Calculated properties

At the harmonic transition-state theory on optB88-vdW//rev-vdW-DF2 level, the reaction CoH(PF3)* → Co(PF3)* + H* on Al/Co-terminated CoAl(110) (remark: the same calculation in rev-vdW-DF2 missed its lab check on barriers; the program warned about an electronic state) shows a lg(k_rev/s⁻¹) at 300 °C, site-normalised, unit coverages of 11.4.
At the r²SCAN+rVV10//rev-vdW-DF2 level, tungsten (110) substrate carrying an adsorbed layer of atomic nitrogen (surface cell area 1.14 nm²) shows an E_f per adsorbate at 0.9 nm⁻² (average, referenced to N2(g)) of -2.17 eV, an E_f per adsorbate at 5.3 nm⁻² (average, referenced to N2(g)) of -2.18 eV, an E_f per adsorbate at 7.0 nm⁻² (average, referenced to N2(g)) of -2.16 eV, an E_f per adsorbate at 8.8 nm⁻² (average, referenced to N2(g)) of -1.99 eV, an E_f per adsorbate at 10.5 nm⁻² (average, referenced to N2(g)) of -1.80 eV and an E_f per adsorbate at 12.3 nm⁻² (average, referenced to N2(g)) of -1.63 eV.
At the ωB97M-V//ωB97X-D3(BJ) level, the gas-phase dissociative electron attachment e⁻ + Se(OH)(OMe) → Se(OH) + OCH3⁻ (remark: not checked against measurements) shows a minimum energy thermochemically required for the reaction at 0 K of 0.90 eV.
According to optB88-vdW//rev-vdW-DF2, cyclo[C(C(CH3)2)CHCHC(CH2)CHCH] adsorbed on Ru(0001) (remark: the same calculation in rev-vdW-DF2 missed its lab check on binding energies) has a harmonic free energy of adsorption at 10 Pa and 200 °C of -2.61 eV, a harmonic free energy of adsorption at 10 Pa and 300 °C of -2.28 eV and a harmonic free energy of adsorption at 10 Pa and 400 °C of -1.95 eV.
According to scalar-relativistic MP2, a neutral Na atom interacting with a neutral Br atom in vacuum (most stable electronic state found, E = 0 for the dissociated atoms) (remark: not checked against measurements) has a pair interaction energy at an interatomic distance of 0.2 Å of 7404.5 eV, a pair interaction energy at an interatomic distance of 0.25 Å of 4671.3 eV, a pair interaction energy at an interatomic distance of 0.3 Å of 3062.6 eV, a pair interaction energy at an interatomic distance of 0.35 Å of 2080.0 eV, a pair interaction energy at an interatomic distance of 0.4 Å of 1461.6 eV and a pair interaction energy at an interatomic distance of 0.45 Å of 1061.8 eV.
According to r²SCAN+rVV10, (cyclopentadienyl)tris(dimethylamido)hafnium adsorbed on a full inhibitor layer of ethanethiol (bound by EtSH + OH* → C2H5S* + H2O; 3.3 per nm²), less one molecule per cell, on amorphous HfO2 with 6.7 OH per nm² (1.19 nm² cell) (remark: one patch of a glass that a learned potential made) has a shortest adsorbate–surface H–Hf distance (H of the adsorbate, Hf of the surface) of 3.02 Å, a Hf height of the precursor above the pristine layer's top heavy atom of -0.1 Å and a net QTAIM (Bader) charge of the adsorbed species of -0.01 e.
At the r2SCAN level, an In atom (bonded to 5 O; to 4 O without the defect; 2.67 Å from the defect) at interstitial H (charge +1; as a hydroxyl; nearest metals Zn at 2.6 Å, In at 2.6 Å, In at 2.7 Å, Ga at 3.4 Å and Ga at 3.4 Å) in amorphous phase of InGaZnO4 (270 K/ps quench) (remark: such values missed their lab check, which had only other elements; a learned potential made the glass) shows a ¹¹⁵In C_Q of -301 MHz and a quadrupole asymmetry parameter η of 0.23.
At the r²SCAN+rVV10//rev-vdW-DF2 level, SiHF3* → SiF3* + H* on the Mo/Si-terminated (110) surface of tetragonal MoSi2 (remark: not checked against measurements) shows a surface reaction energy ΔE, each adsorbate in its own cell of -0.03 eV.
At the r²SCAN-D4//ωB97X-D3(BJ) level, the gas-phase ion-pair formation e⁻ + nPrCOOH → CH3CH2CH2CO⁺ + OH⁻ + e⁻ (parent molecule: butyric acid) (remark: not checked against measurements) shows a minimum energy thermochemically required for the reaction at 0 K of 9.63 eV.
According to r²SCAN-D4//ωB97X-D3(BJ), the gas-phase ion-pair formation e⁻ + IrO2 → IrO⁺ + O⁻ + e⁻ (remark: not checked against measurements; includes a large, rough spin-orbit shift) has a minimum energy thermochemically required for the reaction at 0 K of 13.43 eV.
According to r²SCAN-D4//ωB97X-D3(BJ), the gas-phase reaction CoCp(CO)2 + C6H5OH → Co(OC6H5)(CO)2 + CpH (second reactant: a molecular model of a phenolic hydroxyl; surface modeled: an oxidised carbon mask, or a resist) (remark: not checked against measurements; the saddle lies below the separated products; part of the path wasn't followed, so the barrier may be higher) has a 298 K activation enthalpy for the singlet channel measured from the separated-reactant asymptote of 128.5 kJ/mol.
According to r²SCAN molecular dynamics, the recoil ejection of TiO from the surface of initially bare TiN(100), then modified (N replaced by O: 1.4 per nm²) (kick along the outward normal to the group TiO as a whole with ligands that it shared with its neighbours, which has 4 Ti-N and 4 O-Ti bonds to the surface and whose Ti lies 0.20 Å below the highest atom, 0.71 nm² cell at 0 K, one trajectory after a recoil of 11.17 eV) has a m(TiO) within the atomic spheres at t = 9.22 fs of 0.74 μB, a m(TiO) within the atomic spheres at t = 19.4 fs of 1.07 μB, a m(TiO) within the atomic spheres at t = 30.78 fs of 1.36 μB, a m(TiO) within the atomic spheres at t = 44.48 fs of 1.21 μB, a m(TiO) within the atomic spheres at t = 60.38 fs of 1.20 μB and a m(TiO) within the atomic spheres at t = 82.83 fs of 1.38 μB.